Calculated properties

DFT-r2SCAN run on Ba(OH)Br (P63mc) finished: electron effective mass m* = 0.39 m_e
DFT-r2SCAN run on Ba₂Sr₃CaMg₂Si₄O₁₆ (Pm) finished: electron effective mass m* = 0.44 m_e
r²SCAN+rVV10 run on CdGaF₅·7H₂O (P1̄) finished: electron effective mass m* = 0.52 m_e
DFT-r2SCAN run on NaBi₂OsO₆ (R3) finished: electron effective mass m* = 4.10 m_e